At the HSE06 at r2SCAN's lattice level, the silicon-nitrogen pair (Si_Hf–N_O) in o-HfO2 (space group Pca21) (net charge -1, oxygen site of coordination number 4, defect symmetry C1) (remark: the structure may be metastable in r2SCAN) shows a ⟨d(Si–O)⟩ over 3 O neighbors of the defect Si of 1.681 Å and a length of the defect's N-Si bond of 1.756 Å.